Simulation summary

With ωB97M-V//ωB97X-D3(BJ), we obtain for gaseous AsHCl2 (name: dichloroarsine) a proportion of As 4p character in the extra electron's orbital in the optimised anion structure of 78 %, a proportion of Cl 3p character in the extra electron's orbital in the optimised anion structure of 21 % and an RMS radius of the excess-electron orbital in the relaxed anion of 1.8 Å.
With ωB97M-V//ωB97X-D3(BJ), we obtain for gaseous AsH2(OEt) (name: ethoxyarsine) (remark: the ion is at best metastable) a proportion of As 4p character in the extra electron's orbital in the optimised anion structure of 67 %, a proportion of O 2p character in the extra electron's orbital in the optimised anion structure of 18 %, a fraction of the relaxed anion's excess-electron orbital outside the occupied free-atom shells of 8 % and an RMS radius of the excess-electron orbital in the relaxed anion of 2.2 Å.